Calculations on Li3IrPd4Cd4In4 [#215] with r2SCAN+rVV10 yield an E_form of -0.4 eV/atom.

With r2SCAN+rVV10, we obtain for CaSe2 [#205] an E_form of -1.5 eV/atom.

With r2SCAN+rVV10, we obtain for CsHf11Bi3 [#12] an E_form of -0.2 eV/atom.

With r2SCAN meta-GGA, we obtain for V4Ru2Pt3 [#139] an E_form of -0.4 eV/atom.

Calculations on TiSi15Se16S16 [#1] with vdW-DF3-opt2 yield an E_form of -0.5 eV/atom.

With r2SCAN+U, we obtain for Cr2O3 [#167] an E_form of -2.4 eV/atom. Experimentally, Cr2O3 (R-3c) has a formation enthalpy of -1128.4 kJ/mol (hexagonal, 298 K).

With r2SCAN meta-GGA, we obtain for Ga38AsN37 [#143] an E_form of -0.6 eV/atom.

With r2SCAN meta-GGA, we obtain for CeHf3O8 [#2] an E_form of -3.7 eV/atom.

With HSE06 hybrid DFT, we obtain for NaBaSnSbO6 [#216] an E_form of -1.9 eV/atom.

Calculations on Cs2HfI4Br2 [#44] with r2SCAN+rVV10 yield an E_form of -1.6 eV/atom.

Calculations on Ni5Cu8Te2 [#38] with r2SCAN meta-GGA yield an E_form of 0.0 eV/atom.

Calculations on SmRu2P2 [I4/mmm] with r2SCAN meta-GGA yield an E_form of -1.1 eV/atom.

Calculations on CaFe2Sb2(PO4)5(SO4) [#1] with r2SCAN+U yield an E_form of -2.2 eV/atom.

With r2SCAN meta-GGA, we obtain for Ti8C3N4 [#212] an E_form of -1.5 eV/atom.

Calculations on MgNbO3 [#2] with r2SCAN meta-GGA yield an E_form of -2.9 eV/atom.

With r2SCAN+rVV10, we obtain for Tb3AsSe3 [#221] an E_form of -2.0 eV/atom.

Calculations on CeNb2C3 [#12] with r2SCAN meta-GGA yield an E_form of -0.5 eV/atom.

Calculations on Lu2(CN2)3 [#12] with r2SCAN meta-GGA yield an E_form of -0.9 eV/atom.

With r2SCAN meta-GGA, we obtain for Li3Au2Ge2 [R-3m] an E_form of -0.4 eV/atom.

With r2SCAN meta-GGA, we obtain for MgBe3Te4 [#121] an E_form of -0.6 eV/atom.

Calculations on RbNbB2O6 [Pc] with r2SCAN meta-GGA yield an E_form of -2.7 eV/atom.

Calculations on Co5Ni3Pt7 [#107] with r2SCAN meta-GGA yield an E_form of -0.1 eV/atom.

Calculations on Ca2Ni17 [R-3m] with r2SCAN meta-GGA yield an E_form of 0.0 eV/atom.

With r2SCAN meta-GGA, we obtain for SrAs2O6 [P-31m] an E_form of -1.9 eV/atom.

Calculations on kyanite-type Al2GeO5 [P-1] with r2SCAN meta-GGA yield an E_form of -2.8 eV/atom.

Calculations on Ra3GaN3 [P4/mmm] with r2SCAN meta-GGA yield an E_form of -0.4 eV/atom.

With r2SCAN meta-GGA, we obtain for Ga4As3N [#215] an E_form of -0.3 eV/atom.

Calculations on Be2(NH3)Te2 [Cmc21] with r2SCAN+rVV10 yield an E_form of -0.5 eV/atom.

Calculations on Ni11Pt2B12 [#12] with r2SCAN meta-GGA yield an E_form of -0.2 eV/atom.

Calculations on ZrMn2Fe4Sn6 [#65] with r2SCAN meta-GGA yield an E_form of -0.1 eV/atom.

Calculations on Pd6HgAl [#225] with r2SCAN meta-GGA yield an E_form of -0.3 eV/atom.

With r2SCAN+U+rVV10, we obtain for FeSi2O5(OH) [P-1] an E_form of -2.4 eV/atom.